First-principles data

Calculations on orthorhombic Ca2AuSi3 (Fmmm) with r²SCAN yield a calculated band gap with SOC of 0.00 eV. Calculations on orthorhombic AgHgSI (P212121) with r²SCAN+rVV10 yield a calculated E_gap of 1.77 eV. Calculations on C5H7N3OS (P-1) with r²SCAN yield a r2SCAN band gap without spin-orbit coupling of 4.12 eV. With r²SCAN+rVV10, we obtain for hexagonal ZrSeS (P63mc) a mean atomic volume of 24.5 A^3/atom. With r²SCAN, we obtain for rhombohedral CuSb3(PO4)6 (R3) a net spin moment of 0.06 μB/atom. With r²SCAN+U shifted to the HSE06 gap, we obtain for monoclinic AlW2MoO8 (P2/c) a calculated absorption edge offset above Eg of 0.07 eV, a direct optical absorption onset E_onset at 10 μm⁻¹ of 2.06 eV, a direct absorption coefficient at 589 nm of 9.2 per μm and an ideal PCE at 0.5 μm absorber thickness (direct transitions only) of 28.9 %. With HSE06, we obtain for monoclinic Pm3OSF5 (Pm) (remark: 4f levels left out) a calculated E_gap of 4.66 eV. Calculations on orthorhombic La6BO6N3 (Cmcm) with r²SCAN yield an effective mass of holes in the a direction of 1.1 mₑ and a hole effective mass along c of 24 mₑ. With r²SCAN, we obtain for orthorhombic LaMn2SiC (Cmcm) a mean Bader atomic volume of lanthanum of 19.7 Å3, a mean Bader atomic volume of manganese of 13.0 Å3, a mean Bader atomic volume of silicon of 20.1 Å3 and a mean Bader atomic volume of carbon of 14.2 Å3. With r²SCAN, we obtain for orthorhombic MnCo4Zn2 (Cmmm) a volume dependence of the magnetic moment, ∂ln m/∂ln V of 0.48 and a K of 126 GPa. Calculations on rhombohedral K2Hf3OF12 (R-3m) with r²SCAN yield an E_above_hull of 0.0 meV per atom, a cohesive energy Ec of 5.81 eV atom⁻¹, a mass per unit volume of 5.87 g/cc and a formation energy E_f calculated with spin–orbit coupling (SOC) of -3.912 eV atom⁻¹. With r²SCAN+rVV10 shifted to the HSE06 gap, we obtain for NaPb2ICl4 (C2/m) a direct optical absorption onset E_onset at 1 μm⁻¹ of 3.70 eV, a calculated absorption edge offset above Eg of 0.14 eV, a direct optical absorption onset E_onset at 10 μm⁻¹ of 4.08 eV, a direct absorption coefficient at 589 nm of 0.00 per μm and an ideal PCE at 0.5 μm absorber thickness (direct transitions only) of 0.6 %. Calculations on hexagonal Cs3AgPo (P63/m) with r²SCAN+rVV10 yield an interband ε2 at 3 eV of 3.3 and an interband ε2 at 5 eV of 2.8. With r²SCAN+rVV10, we obtain for La3CI5 (P-1) an elastic stiffness C45 of 1.8 GPa, an elastic stiffness C46 of -1.6 GPa and an elastic stiffness C56 of 0.8 GPa. With HSE06, we obtain for orthorhombic Cu3TaTe2S2 (Cmm2) a calculated direct band gap of 2.46 eV, a calculated band gap with SOC of 1.86 eV and a calculated smallest direct gap including spin–orbit coupling (SOC) of 2.45 eV. With r²SCAN, we obtain for tetragonal Cr3MnGa2 (P4mm) a m(Mn) of 3.47 μB.